First-principles data

BaIrO3 [P6_3/mmc] by OFR2 → DOS within ~0.2 eV of EF 0.478 states/eV per atom
Co2HfRu2Sc2Ti [P4mm], [001]–[110] shear strain: +2.25% by r²SCAN → DOS within ~0.2 eV of EF 0.392 states/eV per atom, spin polarisation near the Fermi level 38.93 %, largest on-site spin moment 1.240 μB, energy difference ΔE with respect to the unstrained lattice 1.627 meV atom⁻¹, shear stress component 1.552 GPa
Pt8Pb [I4/mmm] by LDA → DOS within ~0.2 eV of EF 1.148 states/eV per atom
Hf6PtAl2 [P-62m] by PBEsol → DOS within ~0.2 eV of EF 0.868 states/eV per atom
Bi2Te3-type In2Te3 [R-3m] by TM → DOS within ~0.2 eV of EF 0.259 states/eV per atom
CaGa3Li [I-4m2] by rSCAN → DOS within ~0.2 eV of EF 0.329 states/eV per atom
Co5Fe3 [Pmmm] by PBEsol → DOS within ~0.2 eV of EF 0.997 states/eV per atom, spin polarisation near the Fermi level -70.73 %, largest on-site spin moment 2.660 μB
Si [I4/mmm] by PBEsol+SOC → DOS within ~0.2 eV of EF 0.404 states/eV per atom